Calculated properties

a LaRhPF(100) slab (P4/nmm, no. 129) (5.8 Å film) was studied in r2SCAN+SOC, where its density of states N(E) averaged over approximately E_F ± 0.2 eV equals 0.512 states/eV per atom.
Within r2SCAN, a BaCa₃Pd(10-10) slab (P6₃/mmc, no. 194) (21.1 Å film) (remark: doubtful) is found to have a density of states N(E) averaged over approximately E_F ± 0.2 eV of 0.910 states/eV per atom.
Within HSE06, a ZrTa₂N(100) slab (P4/nmm, no. 129) (8.2 Å film) is found to have a density of states N(E) averaged over approximately E_F ± 0.2 eV of 0.595 states/eV per atom.
a U₂Pt₂In(100) slab (P4/mbm, no. 127) (3.8 Å film) was studied in PBEsol+D3(BJ)-ATM (remark: not the ground state), where its density of states N(E) averaged over approximately E_F ± 0.2 eV equals 2.700 states/eV per atom, its near-E_F spin polarization equals 60.07 % and its largest single-site spin moment (m_max) equals 2.091 μB.
CoPt₂Cu (R-3m, no. 166) was studied in PBEsol, where its density of states N(E) averaged over approximately E_F ± 0.2 eV equals 0.863 states/eV per atom, its average band velocity magnitude at E_F equals 4.251 10⁵ m/s, its near-E_F spin polarization equals -56.12 %, its polycrystalline shear modulus in the Voigt-Reuss-Hill approximation equals 100.7 GPa, its Hill-averaged Young's modulus equals 265.0 GPa and its elastic tensor component C11 equals 412.6 GPa.
an YScCu₂Ga₂(11-20) slab (P-3m1, no. 164) (4.2 Å film) was studied in HSE12, where its density of states N(E) averaged over approximately E_F ± 0.2 eV equals 0.544 states/eV per atom.
Within PBEsol, a Ti₄O₅(001) slab (I4/m, no. 87) (8.3 Å film) is found to have a density of states N(E) averaged over approximately E_F ± 0.2 eV of 0.451 states/eV per atom.
Within HSE06, a thin film exposing the (110) face of Ba₂MgAu (about 8 Å thick (on the ordered crystal's own axes), with Ni for the outermost Au) is found to have a density of states N(E) averaged over approximately E_F ± 0.2 eV of 0.898 states/eV per atom.
Within LDA, a thin film exposing the (11-20) face of BaSrCuGe (about 9 Å thick (on the ordered crystal's own axes), with La for the outermost Ba) is found to have a density of states N(E) averaged over approximately E_F ± 0.2 eV of 0.952 states/eV per atom and a largest single-site spin moment (m_max) of 0.000 μB.
Within r2SCAN, a PdAuAl₄(101) slab (P4/mmm, no. 123) (13.7 Å film) is found to have a density of states N(E) averaged over approximately E_F ± 0.2 eV of 0.414 states/eV per atom.
Within PBEsol, a (010) film of RuPdO4 (about 10 Å thick ({110} on the underlying tetragonal axes), with C for the outermost O) is found to have a density of states N(E) averaged over approximately E_F ± 0.2 eV of 0.536 states/eV per atom.
Within vdW-DF3-opt2, rubidium copper trifluoride (RbCuF₃) (I4/mcm, no. 140) is found to have a density of states N(E) averaged over approximately E_F ± 0.2 eV of 0.250 states/eV per atom.
an Y₄AgIn(110) slab (P4/mmm, no. 123) (7.5 Å film) was studied in r2SCAN, where its density of states N(E) averaged over approximately E_F ± 0.2 eV equals 0.990 states/eV per atom.
A thin film exposing the (10-11) face of BaFe₂H₆ (about 9 Å thick (on the ordered crystal's own axes)) was studied in optPBE-vdW, where its density of states N(E) averaged over approximately E_F ± 0.2 eV equals 0.193 states/eV per atom, its near-E_F spin polarization equals -24.06 % and its largest single-site spin moment (m_max) equals 2.686 μB.
The (11-20) surface of Co5Cu2 (R-3m) (3.7 Å film) was studied in r2SCAN+rVV10, where its density of states N(E) averaged over approximately E_F ± 0.2 eV equals 0.614 states/eV per atom, its near-E_F spin polarization equals -63.58 % and its largest single-site spin moment (m_max) equals 2.100 μB.
The (010) surface of Ru3Pt2Ag (Cm) (4.1 Å film) was studied in HSE06, where its density of states N(E) averaged over approximately E_F ± 0.2 eV equals 0.732 states/eV per atom.
Within r2SCAN, a LaPdNiGe₂(100) slab (P4/nmm, no. 129) (6.3 Å film) is found to have a density of states N(E) averaged over approximately E_F ± 0.2 eV of 0.703 states/eV per atom.
A thin film exposing the (110) face of MgZrZn₂ (about 12 Å thick, with Ag for the outermost Mg) was studied in HSE12s, where its density of states N(E) averaged over approximately E_F ± 0.2 eV equals 0.490 states/eV per atom.
a Ti₃Ta₂C₄(001) slab (C2/m, no. 12) (6.5 Å film) was studied in vdW-DF-C09, where its density of states N(E) averaged over approximately E_F ± 0.2 eV equals 0.752 states/eV per atom.
a MgLa₂(001) slab (Cmcm, no. 63) (8.6 Å film) was studied in PBEsol (remark: doubtful: the cells may differ in a second way, such as a distortion that only some of them made, so their differences needn't come from the stated change), where its density of states N(E) averaged over approximately E_F ± 0.2 eV equals 1.522 states/eV per atom.
a Pt₂Cu₅Ge(100) slab (Pbam, no. 55) (7.9 Å film) was studied in PBEsol, where its density of states N(E) averaged over approximately E_F ± 0.2 eV equals 0.306 states/eV per atom.
a BaPdAs(11-20) slab (P-6m2, no. 187) (8.6 Å film) was studied in TM, where its density of states N(E) averaged over approximately E_F ± 0.2 eV equals 0.751 states/eV per atom.
The (110) surface of Fe5WSi4 (P4/mmm) (7.7 Å film) was studied in HSE06, where its density of states N(E) averaged over approximately E_F ± 0.2 eV equals 0.296 states/eV per atom.
Within HSE12s, a Zr₂Co₂Al(100) slab (Immm, no. 71) (8.0 Å film) is found to have a density of states N(E) averaged over approximately E_F ± 0.2 eV of 0.601 states/eV per atom.